Calculations on cesium tellurate (Cs2TeO4) (space group I4/mmm, tetragonal) (at the lattice parameters of Rb2TeO4) with DFT (r2SCAN) yield a lowest zone-center optical phonon frequency (negative if imaginary) of 98.93 cm^-1, an average electronic part of the relative permittivity of 3.946, a n_avg (long-wavelength limit, mean over directions) of 1.986 and a birefringence (ne − no) of -0.076.